First-principles data

formula & space group & case & theory & remark & specific surface energy [J/m²] \\
\hline
Cd3STe2 & P3m1 & (11-20) surface, 8.9 Å film & WC & doubtful: it includes the strain energy of another functional's geometry & 0.28 \\
ScTe & P4/nmm & (110) surface, 11.3 Å film & r2SCAN & - & 0.36 \\
Ti4NbRu5 & P4/mmm & (110) slab, 8.7 Å slab & PBEsol & - & 2.72 \\
YbAu2Si2 & I4/mmm & (100) slab, 10.6 Å slab & r2SCAN & - & 1.12 \\
Ba2MgF6 & P-3m1 & (10-10) slab, 14.9 Å slab & HSE12+SOC & doubtful: it includes the strain energy of another functional's geometry & 0.61 \\
Ti5WGe2Si2 & Cmmm & (100) slab, 5.3 Å slab & HSE06 & doubtful: it includes the strain energy of another functional's geometry & 1.98 \\
Li4SrAs2 & R-3m & (11-20) surface, 6.6 Å film & r2SCAN & - & 0.88 \\
NaLi2LaP2 & P-3m1 & (11-20) slab, 4.3 Å slab & HSE06 & - & 0.72 \\
Pt2Ag3 & R-3m & (10-11) surface, 4.8 Å film & HSE12s & doubtful: it includes the strain energy of another functional's geometry & 1.34 \\
WSi2C3 & Imm2 & (010) slab, 14.3 Å slab & r2SCAN+SOC & doubtful: it includes the strain energy of another functional's geometry & 1.44 \\
MgCdZn2Te4 & R3m & (11-20) slab, 6.6 Å slab & PET-OMat-S (machine-learned potential) & - & 0.24 \\
Sr2Ca2SbBiO & I4mm & (100) slab, 11.9 Å slab & SevenNet-l3i5+D3(BJ) (machine-learned potential) & - & 0.85 \\
Ag3In & I4/mmm & (100) slab, 8.3 Å slab & r2SCAN & - & 0.91 \\
pyrite LiO2 & - & (001) slab, 12.0 Å slab & r2SCAN & doubtful: the cells may be in different spin or electronic states, so their differences needn't come from the stated change & -0.34 \\
NiCu2 & P-3m1 & (0001) slab, 6.1 Å slab & PET-OMat-S (machine-learned potential) & - & 1.56 \\
Ti5Co3Al2 & P4/mmm & (110) slab, 8.1 Å slab & r2SCAN & doubtful & 2.05 \\
rock-salt SnAs & Fm-3m & (110) slab, 12.1 Å slab & r2SCAN & - & 0.52 \\
Pd2Ni2Zn3 & R-3m & (100) slab, 10.0 Å slab & HSE06 & doubtful: it includes the strain energy of another functional's geometry & 1.73 \\
MgInSnBi & P4mm & (110) slab, 7.3 Å slab & r2SCAN+SOC & doubtful: it includes the strain energy of another functional's geometry & 0.36 \\
TlCdSbCl6 & P312 & (11-20) surface, 13.7 Å film & SCAN & doubtful: it includes the strain energy of another functional's geometry & 0.14 \\
Ca3PdIn3Sn2 & P-62m & (10-10) slab, 19.6 Å slab & HSE03 & doubtful: it includes the strain energy of another functional's geometry & 0.77 \\
Sc4Pd2Al & R-3m & (0001) slab, 7.3 Å slab & r2SCAN+rVV10 & doubtful: it includes the strain energy of another functional's geometry & 1.14 \\
KBr3 & P-1 & (010) slab, 12.3 Å slab & PET-OMat-S+D3(BJ) (machine-learned potential) & - & 0.14 \\
Sr2PtIn6 & P-3m1 & (10-10) slab, 11.2 Å slab & PBEsol & - & 0.56 \\